Computed values

| compound | space group | case | theory | result |
|---|---|---|---|---|
| Ba2BiInSe5 | Cmc21 | electrons | r²SCAN with spin–orbit coupling | 600 K Seebeck coefficient when doped to 1e+18 carriers per cubic centimeter -566 μV/K; 600 K Seebeck coefficient when doped to 1e+19 carriers per cubic centimeter -370 μV/K; 600 K Seebeck coefficient when doped to 1e+20 carriers per cubic centimeter -190 μV/K; 600 K Seebeck coefficient when doped to 1e+21 carriers per cubic centimeter -45 μV/K |
| sodium aluminium diphosphate (NaAlP<sub>2</sub>O<sub>7</sub>) | P2<sub>1</sub>/c | electrons as charge carriers | HSE06 with spin–orbit coupling | 600 K Seebeck coefficient when doped to 1e+18 carriers per cubic centimeter -493 μV/K; 600 K Seebeck coefficient when doped to 1e+19 carriers per cubic centimeter -298 μV/K; 600 K Seebeck coefficient when doped to 1e+20 carriers per cubic centimeter -123 μV/K |